r2SCAN gives orthorhombic Sc2ZrNiAg2Al3 [Amm2] (remark: metallic, and in good metals electrons carry most of the heat) a bulk-to-shear modulus ratio of 2.21, a longitudinal wave velocity of 5.60 km s⁻¹, a shear sound velocity of 2.98 km s⁻¹, a Debye-averaged speed of sound of 3.33 km s⁻¹, a characteristic Debye temperature Θ of 379 K and a minimum lattice contribution to the thermal conductivity of 0.94 W/m·K.
r2SCAN+rVV10 gives monoclinic SnAsSe4 [C2/m] a ħω_p (intraband, unscreened) of 2.64 eV, a minimum Drude plasma frequency over polarization directions of 1.40 eV, an energy of the lowest plasmon mode of 8.22 eV, an interband absorption edge of 0.31 eV, a solar energy absorption of an opaque layer of 64 % and a daylight transmittance of a 10 nm film of 48 %.
r2SCAN predicts that orthorhombic TiAsSe [Immm] has an occupation n_4p per Se atom of 4.5 and a Se 4p-band center vs. E_F (occupied states) of -3.26 eV.
r2SCAN gives tetragonal Fe5Ni2Ir [I4/mmm] (remark: metallic, and in good metals electrons carry most of the heat) a bulk-to-shear modulus ratio of 2.58, a longitudinal wave velocity of 5.48 km s⁻¹, a shear sound velocity of 2.77 km s⁻¹, a Debye-averaged speed of sound of 3.10 km s⁻¹, a characteristic Debye temperature Θ of 402 K and a minimum lattice contribution to the thermal conductivity of 1.2 W/m·K.